Computed values

formula & case & theory & remark & E_des of the gaseous product [eV] \\
\hline
hydroxylated monoclinic HfO2(-111) with 2.3×10¹⁴ cm⁻² terminal and 2.3×10¹⁴ cm⁻² bridging OH groups & reaction O-H* + (O)2Hf(NMe2)2* → (O)3Hf(NMe2)* + HNMe2 (later ligand exchange; following O-H* + Hf(NMe2)4 → O-Hf(NMe2)3* + HNMe2 and then O-H* + O-Hf(NMe2)3* → (O)2Hf(NMe2)2* + HNMe2; the grafted Hf is bonded to four O of the surface), periodic surface cell, 1.31 nm² & ωB97M-V//r²SCAN+rVV10 & not checked against measurements; may be largely strain & 1.84 \\